evGW0@PBEsol predicts that B2F3I3 (P-6) (at 1 GPa) has a calculated lowest direct band-gap energy E<sub>dir</sub> of 4.910 eV.
MACE-MPA-0 (machine-learned potential) gives AlGaO<sub>8</sub>Ta<sub>2</sub> (No. 8) a mean atomic volume of 12.5 A^3/atom.
LDA predicts that Al<sub>2</sub>GaMg<sub>2</sub> (No. 10) has a mean atomic volume of 18.0 A^3/atom.
LDA gives C<sub>4</sub>H<sub>10</sub>Se (No. 4) (at p = 4 GPa) an orientationally averaged effective hole mass (harmonic average) of 3.416 m_e.
HSE06+D3(BJ) gives C<sub>10</sub>H<sub>10</sub>Cl<sub>4</sub>N<sub>2</sub>Pt (No. 12) (at p = 1.5 GPa) a calculated band gap E<sub>g</sub> of 2.10 eV.
r2SCAN gives PbPd<sub>5</sub>Sb (No. 123) a mass density of 11.41 g cm⁻³, a nearest-neighbor distance averaged over all atoms of 2.718 angstrom, a unit-cell edge length a of 4.089 angstrom, a c lattice constant of 7.493 angstrom and a mean Sb-site bond distance (CN = 8) of 2.648 angstrom.
HSE06+BSE predicts that C<sub>14</sub>H<sub>24</sub>Si<sub>2</sub> (No. 12) has a binding energy E<sub>b</sub> of the lowest-energy direct exciton of 2.517 eV and a n(589 nm) with excitonic effects of 1.745.
HSE06 gives Sc2GaAl3 (R-3m) a bulk modulus B of 93 GPa.
HSE06 predicts that Br<sub>3</sub>ClCs<sub>2</sub>Ge (No. 71) (-3% equibiaxial strain in (001), other strain components zero) has a calculated band gap E<sub>g</sub> of 1.64 eV.
r2SCAN predicts that delafossite CuO<sub>2</sub>Y (No. 166) has a conduction-band effective mass of 0.68 m_e.
EV93 predicts that CuS<sub>2</sub>SeSi (No. 12) (biaxial ε<sub>∥</sub> = +1.2%, (001) plane) has a density of states within about 0.2 eV of the Fermi energy of 0.651 states/eV per atom.
TASK predicts that HgS (No. 160) has a conduction-band effective mass of 0.04 m_e. In experiments on HgS (sphalerite, F-43m), the electron mass is 0.045 m_e.
r2SCAN+D3(BJ) gives C<sub>6</sub>F<sub>4</sub>I<sub>2</sub> (No. 14) a calculated band gap E<sub>g</sub> of 3.24 eV.
HSE06 gives Sn<sub>2</sub>W (No. 70) an E<sub>f</sub> of 0.22 eV per atom.
mBEEF gives D022 Pd<sub>3</sub>Ta (No. 139) a density of states within about 0.2 eV of the Fermi energy of 0.333 states/eV per atom and a mean carrier speed at the Fermi energy of 5.587 10⁵ m/s.
HSE06 gives Na<sub>2</sub>Se<sub>3</sub>Si (No. 36) (biaxial ε<sub>∥</sub> = +1%, (001) plane) a calculated band gap E<sub>g</sub> of 3.13 eV.
r2SCAN+rVV10 predicts that Cr<sub>2</sub>N<sub>4</sub>NbW (No. 156) (biaxial ε<sub>∥</sub> = +0.8%, (0001) plane) has a density of states within about 0.2 eV of the Fermi energy of 0.378 states/eV per atom.
rVV10 gives C<sub>22</sub>I<sub>14</sub> (No. 12) a minimum optical phonon frequency ω<sub>min</sub> at the Γ point (imaginary modes negative) of -28.04 cm^-1.
RPA@r2SCAN gives AlGeW (No. 107) an E<sub>f</sub> of -0.05 eV per atom.
DD-RSH-CAM gives CGd<sub>2</sub>N<sub>2</sub>O<sub>2</sub> (No. 164) (biaxial ε<sub>∥</sub> = +1.5%, (0001) plane) a calculated band gap E<sub>g</sub> of 5.74 eV.
PET-MAD-S 1.6 (machine-learned potential) gives B20 AlPt (No. 198) (under uniaxial strain of -1.6% in the [001] direction) a mean atomic volume of 14.5 A^3/atom.
r2SCAN predicts that Mg2Ti4CN (P-3m1) (-2% uniaxial strain along [0001]) has a mean transverse strain ε<sub>trans</sub> of 0.207 %.
Stillinger-Weber (force field) predicts that 4H-SZn (under uniaxial strain of +2% in the [0001] direction) has a strain energy of 1.525 meV/atom and a σ (uniaxial, tension positive) of 1.256 GPa.
PET-OMAD-S+D3(BJ) (machine-learned potential) predicts that CdI2-type NiO<sub>2</sub> (under uniaxial strain of -0.8% in the [1-100] direction) has a strain energy of 0.581 meV/atom and a σ (uniaxial, tension positive) of -2.401 GPa.